AM05 run on YB6 (Pm-3m) finished: density of states N(E) averaged over approximately EF ± 0.4 eV = 0.121 states/eV per atom
r²SCAN run on rhombohedral Ca2RuZn3 intermetallic (R-3m), neutral H interstitial defect, periodic cell with 24 atoms finished: density of states N(E) averaged over approximately EF ± 0.4 eV = 0.458 states/eV per atom
vdW-DF3-opt2 run on monoclinic ordered Zr0.5Ti0.5Se2 (P2/m) finished: density of states N(E) averaged over approximately EF ± 0.4 eV = 0.290 states/eV per atom
LDA run on monoclinic TiMo3S2Te6 (Pm), Bi atom occupying a Mo lattice site (next to 2 S and 4 Te), sublattice concentration 1/6 finished: density of states N(E) averaged over approximately EF ± 0.4 eV = 0.638 states/eV per atom
HSE06 run on tetragonal CaRhSiN (P4/nmm), neutral Si monovacancy, periodic cell with 32 atoms finished: density of states N(E) averaged over approximately EF ± 0.4 eV = 0.097 states/eV per atom
r²SCAN+SOC run on hexagonal ScPtGa intermetallic (P-6m2), Nb atom occupying a Sc lattice site, sublattice concentration 1/12 (remark: doubtful: the cells may differ in a second way, such as a distortion that only some of them made, so their differences needn't come from the stated change) finished: density of states N(E) averaged over approximately EF ± 0.4 eV = 0.504 states/eV per atom
SG4 run on Ni3In2Se2 shandite finished: density of states N(E) averaged over approximately EF ± 0.4 eV = 0.495 states/eV per atom
MS-PBEl run on cubic V6RuCo intermetallic (Pm-3), Ni atom occupying a Co lattice site, sublattice concentration 1/4 finished: density of states N(E) averaged over approximately EF ± 0.4 eV = 0.872 states/eV per atom